Calculated properties

## hydrogenated amorphous silicon carbide (SiC:H) with 42% H (modelled as Si40C44H60), reaction Si-Si + HCl → Si-Cl + H-Si of one molecule with one Si-Si bond, at one 2.49 Å bond picked for a low product, with the attacked Si bonded to 1 H, 2 C and 1 Si, and the leaving Si to 3 C and 1 Si at angles of 98°, 107° and 135° to the bond
transition-state theory on r2SCAN+rVV10 results
remark: not checked against measurements; the glass is a bond-switching model; the highest of 3 saddles; no tunnelling or back reaction
log10 of the prefactor in s⁻¹ (including the zero-point term, 900 °C): 13.2

## α-cristobalite SiO2(101) with single silanols (one OH per surface Si) at 4.9 per nm², reaction O-Hf(C5H5)(NMe2)(OH)* + H2O → O-Hf(C5H5)(OH)2* + HNMe2 (co-reactant's ligand exchange; following O-H* + HfCp(NMe2)3 → O-Hf(C5H5)(NMe2)2* + HNMe2 and then O-Hf(C5H5)(NMe2)2* + H2O → O-Hf(C5H5)(NMe2)(OH)* + HNMe2; the grafted Hf is bonded to one O of the surface), 1.63 nm² cell
transition-state theory on rev-vdW-DF2//r2SCAN+rVV10 results
remark: r2SCAN+rVV10 missed its lab check on barriers
log10 of the rate constant of crossing the barrier in s⁻¹ (from the adsorbed state, 300 °C): 8.9
log10 of the rate constant of crossing the barrier in s⁻¹ (from the adsorbed state, 400 °C): 9.2